When the gas-phase reaction BMe3(SMe2) → BMe3 + Me2S is calculated with ωB97M(2)//PBE0-D3(BJ) (remark: this method missed its lab check), the bond-breaking enthalpy at 298 K is 33.8 kJ mol⁻¹.

When tetragonal (P42/nmc) HfO2 with Tm on 12.5% of the cation sites and compensating vacancies on 3.12% of the O sites (stress-free, one quasi-random Hf28Tm4O62 cell) is calculated with r2SCAN+rVV10 (remark: the tetragonal cell is distorted, and is tetragonal only on average; the atoms moved further after the cell was relaxed, which leaves some stress; nearer to cubic than to tetragonal), the ECN of Tm is 7.6, the mean bond length around Tm is 2.303 Å, the ECN of Hf is 6.7, the mean bond length around Hf is 2.134 Å, the ECN of O is 3.5 and the mean bond length around O is 2.152 Å.

When the reaction O-H* + O-AlMe2* → (O)2AlMe* + CH4 (later ligand exchange; following O-H* + AlMe3 → O-AlMe2* + CH4; the grafted Al is bonded to one O and one OH of the surface) on amorphous InGaZnO₄ with 6.9×10¹⁴ OH/cm² (1.16 nm² cell) is calculated with transition-state theory on rev-vdW-DF2//r2SCAN+rVV10 (remark: r2SCAN+rVV10 missed its lab check on barriers; one patch of a glass that a learned potential made), the log10(k/s⁻¹) at 100 °C is 0.9, the log10(k/s⁻¹) at 200 °C is 3.1, the log10(k/s⁻¹) at 300 °C is 4.6 and the log10(k/s⁻¹) at 400 °C is 5.6.

We ran TASK on r2SCAN geometries on As-site-doped InAs (F-43m) with 2.8×10²⁰ Te atoms per cm³ (1.56% of that sublattice) (periodic array of neutral dopants, at the undoped r2SCAN+rVV10 lattice, no spin-orbit coupling) (remark: not checked against measurements) and found that its calculated energy gap of the pure host crystal is 0.655 eV.

We ran r2SCAN-D4/SMD//B3LYP-D4 on the aqueous cleavage of the Si-Ge bond of SiH(GeH3)F-GeH3 (a cluster model of SiGe) by HF2⁻ (3 further explicit waters, etchant at 1 mol/L, associative path) (remark: this method missed its lab check) and found that its ΔG of the product complex vs. separated reactants (25 °C) is -87.2 kJ mol⁻¹.

We ran B2GP-PLYP-D3(BJ)//ωB97X-D3(BJ) on the gas-phase dissociative electron attachment e⁻ + V(SH)3 → V(SH)2 + SH⁻ (remark: not checked against measurements) and found that its 0 K thermochemical limit for the reaction is 0.70 eV.

When Hf replacing Si (HfSi) in 3C-SiC is calculated with DD-RSH-CAM, the sole stable charge state is 0.00 e.

We ran scalar-relativistic PBE0 on an isolated Fe⁰–Se⁰ atom pair (lowest electronic state found, relative to the separate atoms) (remark: not checked against measurements) and found that its pair interaction energy at an interatomic distance of 0.25 Å is 9195.5 eV, its pair interaction energy at an interatomic distance of 0.3 Å is 6021.1 eV, its pair interaction energy at an interatomic distance of 0.35 Å is 4096.7 eV, its pair interaction energy at an interatomic distance of 0.4 Å is 2769.7 eV, its pair interaction energy at an interatomic distance of 0.45 Å is 1935.6 eV and its pair interaction energy at an interatomic distance of 0.5 Å is 1400.1 eV.

When the reaction SiH4* → SiH3* + H* on Si-terminated CoSi2(111) precovered with 16.1 Si per nm² (1.12 nm² cell) is calculated with RPBE//rev-vdW-DF2 (remark: the reactant is unbound in this method, so this means little), the activation energy from the adsorbed reactant is 0.76 eV.

We ran HSE06 on wurtzite Al0.67Sc0.33N with C on 4.17% of the anion sites and O on 4.17% of the anion sites (stress-free, one quasi-random Al32Sc16C2N44O2 cell, single domain) (remark: not checked against measurements) and found that its e33 is 2.63 C/m2, its e31 is -0.74 C/m2, its e15 is -0.23 C/m2 and its piezoelectric stress constant e31,f of a clamped thin film is -2.38 C/m2.

When the gas-phase ion-pair formation e⁻ + ZnCp2 → ZnCp⁺ + Cp⁻ + e⁻ is calculated with PBE0-D3(BJ)//ωB97X-D3(BJ) (remark: not checked against measurements), the 0 K thermochemical limit for the reaction is 8.26 eV.

We ran r2SCAN-D4//ωB97X-D3(BJ) on the gas-phase dissociation CO(OH)2 → HOCO2 + H (parent molecule: carbonic acid) (remark: not checked against measurements) and found that its D_0 is 4.27 eV.